Simulation summary

formula & symmetry & case & functional & remark & formation energy above that of the most favorable F site, at the Ni-rich extreme where the formation energy of a native defect falls to zero [eV] \\
\hline
Al3Ni2 & P-3m1 & off-center substitutional F at the Al site, the 2d Al site & GGA-PBEsol & not checked against measurements; a lower pair with a displaced host atom isn't counted; only metastable, as the same atoms are lower as a pair & 2.18 \\